compound, case, method, remark, "H binding energy, positive when bound, referenced to 2 separate H_i 5.8 Å into a-InGaZnO4, EF at the VBM of a-InGaZnO4 [eV]", "binding energy, positive = bound, referenced to 2 separate H interstitial atoms 5.8 Å into the amorphous InGaZnO4, at EF = E_mid(a-InGaZnO4) [eV]", "binding energy (positive if bound) relative to 2 separate atoms of interstitial H 5.8 Å into the amorphous InGaZnO4, Fermi level at the CBM of amorphous InGaZnO4 [eV]"
an O vacancy with added 2 H near the interface of amorphous HfO2 on amorphous InGaZnO4, 2.4 Å into the amorphous InGaZnO4 from interface 1, HSE06, one site in one model; includes a wider rearrangement of the stack; a lower structure may be missing; the passivant doesn't stay bonded at the defect; not checked against measurements, -0.39, -0.39, -0.39